O-terminated TiN(111) with 1 ML O on the sites of the next N layer and H on 1/3 of the O atoms, reaction Mo(PhEt)2 → Mo(PhEt)* + PhEt (Mo(PhEt)2 = bis(ethylbenzene)molybdenum), A = 1.62 nm² per cell; optB88-vdW//r²SCAN+rVV10 (remark: r2SCAN+rVV10 missed its lab check on barriers; from a constrained structure, not a true saddle; its electronic state is in doubt); activation barrier relative to the adsorbed state: 2.97 eV; apparent barrier (transition state vs. separated reactants): 1.46 eV
amorphous HfO2 with 6.7 OH/nm², reaction Mo(PhEt)2 → Mo(PhEt)* + PhEt (Mo(PhEt)2 = bis(ethylbenzene)molybdenum), A = 1.19 nm² per cell; rev-vdW-DF2//r²SCAN+rVV10 (remark: r2SCAN+rVV10 missed its lab check on barriers; a lower path may exist; an approximate top, which may be no true saddle; crowded by its periodic images; its electronic state is in doubt; one patch of a glass that a learned potential made; the saddle covers only part of the step); activation barrier relative to the adsorbed state: 2.25 eV; apparent barrier (transition state vs. separated reactants): 1.09 eV